formula & case & theory & remark & result \\
\hline
the gas-phase dissociation TaCl5(PMe3) → TaCl5 + PMe3 & - & B2GP-PLYP-D3(BJ)//ωB97X-D3(BJ) & not checked against measurements & BDE at 0 K 1.60 eV \\
TiCl4 adsorption on clean P4_2/mnm GeO2(110) & adsorbed without dissociation, 0.93/nm² & RPBE-D3//r2SCAN+rVV10 & not checked against measurements; partly dissociated, with a bond stretched by over 18%; depends on the slab's thickness; at best metastable, as a reacted form is lower in r2SCAN+rVV10 & electronic adsorption energy ΔE_ads, exothermic negative -0.88 eV \\